We ran ωB97X-D3(BJ) on the gas-phase ligand exchange TiH(CH3)Cp2 + SiH4 → TiH2Cp2 + SiH3CH3 and found that its first reactant's reacting Ti–C bond length is 2.14 angstrom, its Ti-C Mayer BO (reacting bond, reactant 1) is 1.08, its Hirshfeld charge of Ti in the first reactant is 0.29 e, its reacting Si-H bond distance in reactant 2 is 1.48 angstrom, its Mayer bond order of the reacting Si-H bond in the second reactant is 0.96 and its Hirshfeld charge of the silicon atom in the second reactant is 0.29 e.